Simulation summary

* α-cristobalite SiO2(101) with 4.9 single silanols per nm², etch step (*O)3SiCl + H2O(g) → (*O)2SiCl(OH) + *OH (H2O breaking the Si-O back bond), 1.63 nm² cell: r2SCAN+rVV10 (remark: charges from the smooth valence density) Bader charge of the reacting Si atom at the transition state 3.19 e, Bader charge of the reacting H atom at the transition state 0.66 e